DFT results

When Sc₂Ti₂O₇ (C2/c) is calculated with r2SCAN+U+rVV10, the calculated smallest valence-to-conduction band separation at the same k-point is 3.40 eV.
When Cs2Sr(CO3)2 (R-3m) is calculated with HSE, the calculated smallest valence-to-conduction band separation at the same k-point is 5.79 eV, the calculated band-gap energy (incl. SOC) is 5.79 eV, the D_calc is 3.93 g cm⁻³ and the decomposition energy (negative if stable) is 6 meV per atom.